Q: What does vdW-DF-cx give for Ga₄B₂N₄AsP [Cm] (remark: doubtful: it includes the strain energy of another functional's geometry)?
A: The formation energy from the elements is -0.4 eV/atom.

Q: What does r2SCAN+SOC give for the (100) SrTe₂ surface [I4/mcm] (13.8 Å thick film)?
A: The electron affinity is 3.6 eV.

Task: estimate the HSE result for an Al-on-In substitution in Sc₃Rh₂In₃ [P-62m] (sublattice concentration 1/9).
Answer: density of electronic states g(E) within roughly 0.4 eV on either side of the Fermi level 0.494 states/eV per atom

Q: What does r2SCAN+SOC give for a Cr-on-Zr substitution (8-fold site) in D88 Zr₅Si₃ (5% Cr substitution)?
A: The density of electronic states g(E) within roughly 0.4 eV on either side of the Fermi level is 0.527 states/eV per atom.